First-principles data

compound, symmetry, system, functional, computed minimum direct energy gap [eV], experiment
LaAgO₂, #166, -, HSE06@PBE, 4.442, -
hexagonal diamond silicon (10-10), #194, "16.6 Å slab, dangling bonds saturated with H", revTPSS, 0.581, bulk Si (phase not stated): smallest direct gap = 3.4 eV (4 K)